Task: estimate the r2SCAN+rVV10 result for Hf-substituted perovskite BaTiO3 (7 Hf on Ti sites per 8 formula units) (one quasi-random cell, stress-free, space group Pm-3m) (remark: not checked against measurements).
Answer: maximum displacement of oxygen atoms from their ideal sites 0.06 Å

Q: What does r2SCAN+rVV10 give for Hf-substituted perovskite BaTiO3 (2 Hf on Ti sites per 8 formula units) (one special quasirandom structure, stress-free, monoclinic Cm) (remark: not checked against measurements)?
A: The maximum displacement of oxygen atoms from their ideal sites is 0.09 Å.

Q: What does r2SCAN+rVV10 give for perovskite CaTiO3 with 5 Sn for Ti in 8 formula units (one quasi-random cell, stress-free, space group P1) (remark: not checked against measurements)?
A: The maximum displacement of oxygen atoms from their ideal sites is 0.65 Å.

Task: estimate the r2SCAN+rVV10 result for Ca-doped Sr4Ti3O10 (Ruddlesden-Popper phase, 4 Sr replaced per 2 formula units) (lowest arrangement found, stress-free, space group Aea2) (remark: not checked against measurements; the Ruddlesden-Popper cell can't hold tilts that may lower it).
Answer: maximum displacement of oxygen atoms from their ideal sites 0.37 Å

Q: What does r2SCAN+rVV10 give for Ca-substituted perovskite BaTiO3 (5 Ca on Ba sites per 8 formula units) (one quasi-random cell, stress-free, space group Pmm2) (remark: not checked against measurements)?
A: The maximum displacement of oxygen atoms from their ideal sites is 0.38 Å.

Task: estimate the r2SCAN+rVV10 result for a rutile TiO2 supercell (8 formula units) with 2 Al and 2 Ta substituting for Ti atoms (lowest arrangement found, stress-free, space group Imma) (remark: not checked against measurements).
Answer: maximum displacement of oxygen atoms from their ideal sites 0.07 Å

Q: What does r2SCAN+rVV10 give for Zr-doped Sr3Ti2O7 (Ruddlesden-Popper phase, 2 Ti replaced per 2 formula units) (minimum-energy configuration among those examined, no residual stress, sp. gr. P21/m) (remark: not checked against measurements; its symmetry isn't settled)?
A: The maximum displacement of oxygen atoms from their ideal sites is 0.29 Å.

Task: estimate the r2SCAN+rVV10 result for Ge-substituted perovskite CaTiO3 (1 Ge on Ti sites per 8 formula units) (space group P-1, zero stress) (remark: not checked against measurements).
Answer: maximum displacement of oxygen atoms from their ideal sites 0.45 Å

Task: estimate the r2SCAN+rVV10 result for TiO2 (anatase, 8 f.u.) with Ti partially replaced by 2 In and 1 Mo (energetically preferred among sampled configurations, mechanically free, P1 structure) (remark: not checked against measurements).
Answer: maximum displacement of oxygen atoms from their ideal sites 0.70 Å

Q: What does r2SCAN+rVV10 give for a rutile TiO2 supercell (8 formula units) with 2 Y and 1 Mo substituting for Ti atoms (most stable configuration found, fully relaxed cell, orthorhombic Imm2) (remark: not checked against measurements)?
A: The maximum displacement of oxygen atoms from their ideal sites is 0.30 Å.

Q: What does r2SCAN+rVV10 give for a (001) superlattice of perovskite SrTiO3 and BaTiO3 (1 and 1 cation planes in turn, stress-free, space group Cm) (remark: not checked against measurements)?
A: The maximum displacement of oxygen atoms from their ideal sites is 0.07 Å.

Task: estimate the r2SCAN+rVV10 result for Ca-doped Sr2TiO4 (Ruddlesden-Popper phase, 1 Sr replaced per 4 formula units) (stress-free, space group Cm) (remark: not checked against measurements).
Answer: maximum displacement of oxygen atoms from their ideal sites 0.15 Å